Computed values

rev-vdW-DF2 run on reaction Zr(CH3)2Cp2(g) + 4 SiH3Cl(g) → ZrSi2(s) + CpH(g) + 2 SiCl2(g) + 7/2 C2H4(g) + 4 H2(g) (remark: this method missed its lab check, putting depositions too far uphill) finished: ΔE_rxn (electronic) = 3.54 eV, thermodynamic driving force as ΔG of reaction at 200 °C, each gas at 1 bar = -0.09 eV, thermodynamic driving force as ΔG of reaction at 300 °C, each gas at 1 bar = -0.83 eV, thermodynamic driving force as ΔG of reaction at 400 °C, each gas at 1 bar = -1.56 eV
optB88-vdW//rev-vdW-DF2 run on reaction Ni(iPr-dad)2(g) + 38 O3(g) → Ni(s) + 12 CO2(g) + 4 HCN(g) + 38 O2(g) + 14 H2O(g), iPr-dad: 1,4-diisopropyl-1,4-diazabutadiene (remark: this method missed its lab check, putting depositions too far uphill) finished: ΔE_rxn (electronic) = -123.01 eV, thermodynamic driving force as ΔG of reaction at 200 °C, each gas at 1 bar = -143.66 eV, thermodynamic driving force as ΔG of reaction at 300 °C, each gas at 1 bar = -147.98 eV, thermodynamic driving force as ΔG of reaction at 400 °C, each gas at 1 bar = -152.21 eV
rev-vdW-DF2 run on reaction Pt(acac)2(g) + 3/2 SiH4(g) → Pt(s) + 3/2 SiH3OC(CH3)(CHC(CH3)(O))(g) + 1/2 CH3C(CH2)OH(g) + 1/4 C2H4(g) + 1/2 HCHO(g), acac: acetylacetonate (remark: this method missed its lab check, putting depositions too far uphill) finished: ΔE_rxn (electronic) = -1.10 eV, thermodynamic driving force as ΔG of reaction at 200 °C, each gas at 1 bar = -1.47 eV, thermodynamic driving force as ΔG of reaction at 300 °C, each gas at 1 bar = -1.56 eV, thermodynamic driving force as ΔG of reaction at 400 °C, each gas at 1 bar = -1.65 eV
r2SCAN+rVV10//rev-vdW-DF2 run on the reaction MoF6(g) + 14/3 SiH3Cl(g) → MoSi2(s) + 7/6 SiCl4(g) + 3/2 SiF4(g) + 7 H2(g) (remark: this method missed its lab check, putting depositions too far uphill) finished: ΔE_rxn (electronic) = -8.79 eV, thermodynamic driving force as ΔG of reaction at 200 °C, each gas at 1 bar = -10.59 eV, thermodynamic driving force as ΔG of reaction at 300 °C, each gas at 1 bar = -10.92 eV, thermodynamic driving force as ΔG of reaction at 400 °C, each gas at 1 bar = -11.26 eV
optB88-vdW//rev-vdW-DF2 run on reaction Ti(CH3CH(CH3)O)4(g) + 2 SiH4(g) → TiSi2(s) + 3 CH3C(CH3)O(g) + C2H2(g) + CO(g) + 8 H2(g) (remark: this method missed its lab check, putting depositions too far uphill) finished: ΔE_rxn (electronic) = 10.00 eV, thermodynamic driving force as ΔG of reaction at 200 °C, each gas at 1 bar = 2.12 eV, thermodynamic driving force as ΔG of reaction at 300 °C, each gas at 1 bar = 0.75 eV, thermodynamic driving force as ΔG of reaction at 400 °C, each gas at 1 bar = -0.63 eV
r2SCAN+rVV10//rev-vdW-DF2 run on WCl₆(g) + 6 HI(g) → W(s) + 3 I2(g) + 6 HCl(g) (remark: this method missed its lab check, putting depositions too far uphill) finished: ΔE_rxn (electronic) = 1.44 eV, thermodynamic driving force as ΔG of reaction at 200 °C, each gas at 1 bar = 0.23 eV, thermodynamic driving force as ΔG of reaction at 300 °C, each gas at 1 bar = -0.04 eV, thermodynamic driving force as ΔG of reaction at 400 °C, each gas at 1 bar = -0.31 eV
RPBE//rev-vdW-DF2 run on the reaction Hf(N(CH3)2)4(g) + SiH2Cl2(g) → HfSi(s) + 4 CH3NCH2(g) + 2 H2(g) + 2 HCl(g) (remark: this method missed its lab check, putting depositions too far uphill) finished: ΔE_rxn (electronic) = 5.61 eV, thermodynamic driving force as ΔG of reaction at 200 °C, each gas at 1 bar = 1.04 eV, thermodynamic driving force as ΔG of reaction at 300 °C, each gas at 1 bar = 0.23 eV, thermodynamic driving force as ΔG of reaction at 400 °C, each gas at 1 bar = -0.58 eV
rev-vdW-DF2 run on reaction 3/7 Mo5Si3(s) + SiH3CH3(g) → 8/7 MoSi2(s) + MoC(s) + 3 H2(g) (remark: not checked against measurements) finished: ΔE_rxn (electronic) = -0.16 eV, thermodynamic driving force as ΔG of reaction at 200 °C, each gas at 1 bar = -1.35 eV, thermodynamic driving force as ΔG of reaction at 300 °C, each gas at 1 bar = -1.52 eV, thermodynamic driving force as ΔG of reaction at 400 °C, each gas at 1 bar = -1.71 eV
rev-vdW-DF2 run on the reaction 5 Mo(CO)6(g) + 3 SiHCl3(g) + 3 H2(g) → Mo5Si3(s) + 30 CO(g) + 9 HCl(g) (remark: this method missed its lab check, putting depositions too far uphill) finished: ΔE_rxn (electronic) = 28.99 eV, thermodynamic driving force as ΔG of reaction at 200 °C, each gas at 1 bar = 8.23 eV, thermodynamic driving force as ΔG of reaction at 300 °C, each gas at 1 bar = 4.25 eV, thermodynamic driving force as ΔG of reaction at 400 °C, each gas at 1 bar = 0.34 eV
rev-vdW-DF2 run on reaction MoH2Cp2(g) + 14 H2(g) → Mo(s) + 10 CH4(g) (remark: this method missed its lab check, putting depositions too far uphill) finished: ΔE_rxn (electronic) = -11.79 eV, thermodynamic driving force as ΔG of reaction at 200 °C, each gas at 1 bar = -7.29 eV, thermodynamic driving force as ΔG of reaction at 300 °C, each gas at 1 bar = -6.82 eV, thermodynamic driving force as ΔG of reaction at 400 °C, each gas at 1 bar = -6.30 eV
optB88-vdW//rev-vdW-DF2 run on reaction 2 Ni(acac)2(g) + 7 AlI3(g) + 13/2 H2(g) → Ni2Al3(s) + 4 Al(acac)I2(g) + 13 HI(g), acac: acetylacetonate (remark: this method missed its lab check, putting depositions too far uphill) finished: ΔE_rxn (electronic) = -0.07 eV, thermodynamic driving force as ΔG of reaction at 200 °C, each gas at 1 bar = -1.16 eV, thermodynamic driving force as ΔG of reaction at 300 °C, each gas at 1 bar = -1.35 eV, thermodynamic driving force as ΔG of reaction at 400 °C, each gas at 1 bar = -1.53 eV
RPBE//rev-vdW-DF2 run on reaction Rh(MeCp)(chd)(g) + 63/2 H2O2(g) → Rh(s) + 12 CO2(g) + 39 H2O(g), chd: 1,3-cyclohexadiene (remark: this method missed its lab check, putting depositions too far uphill) finished: ΔE_rxn (electronic) = -100.35 eV, thermodynamic driving force as ΔG of reaction at 200 °C, each gas at 1 bar = -112.96 eV, thermodynamic driving force as ΔG of reaction at 300 °C, each gas at 1 bar = -115.45 eV, thermodynamic driving force as ΔG of reaction at 400 °C, each gas at 1 bar = -117.88 eV
rev-vdW-DF2 run on the reaction 5 Ti(N(CH3)2)4(g) + 2 Si2Cl6(g) → Ti5Si4(s) + 20 CH3NCH2(g) + 4 H2(g) + 12 HCl(g) (remark: this method missed its lab check, putting depositions too far uphill) finished: ΔE_rxn (electronic) = 34.58 eV, thermodynamic driving force as ΔG of reaction at 200 °C, each gas at 1 bar = 11.44 eV, thermodynamic driving force as ΔG of reaction at 300 °C, each gas at 1 bar = 7.32 eV, thermodynamic driving force as ΔG of reaction at 400 °C, each gas at 1 bar = 3.20 eV
r2SCAN+rVV10//rev-vdW-DF2 run on the reaction 1/2 [ScCl3]2(g) + 5/4 Si2H6(g) → ScSi(s) + 3/2 SiCl2(g) + 15/4 H2(g) (remark: this method missed its lab check, putting depositions too far uphill) finished: ΔE_rxn (electronic) = 3.60 eV, thermodynamic driving force as ΔG of reaction at 200 °C, each gas at 1 bar = 1.51 eV, thermodynamic driving force as ΔG of reaction at 300 °C, each gas at 1 bar = 1.13 eV, thermodynamic driving force as ΔG of reaction at 400 °C, each gas at 1 bar = 0.74 eV
rev-vdW-DF2 run on reaction IrCp(CO)2(g) + 11/4 O3(g) → Ir(s) + 3/4 CpH(g) + 5/4 CO2(g) + 2 CO(g) + 11/4 O2(g) + 1/4 H2O(g) (remark: this method missed its lab check, putting depositions too far uphill) finished: ΔE_rxn (electronic) = -8.13 eV, thermodynamic driving force as ΔG of reaction at 200 °C, each gas at 1 bar = -10.42 eV, thermodynamic driving force as ΔG of reaction at 300 °C, each gas at 1 bar = -10.89 eV, thermodynamic driving force as ΔG of reaction at 400 °C, each gas at 1 bar = -11.34 eV
RPBE//rev-vdW-DF2 run on the reaction 19/2 HfSi(s) + HfCpCl3(g) → 19/4 HfSi2(s) + 5 HfC(s) + 3/4 HfCl4(g) + 5/2 H2(g) (remark: this method missed its lab check, putting depositions too far uphill) finished: ΔE_rxn (electronic) = -0.60 eV, thermodynamic driving force as ΔG of reaction at 200 °C, each gas at 1 bar = -2.50 eV, thermodynamic driving force as ΔG of reaction at 300 °C, each gas at 1 bar = -2.74 eV, thermodynamic driving force as ΔG of reaction at 400 °C, each gas at 1 bar = -3.00 eV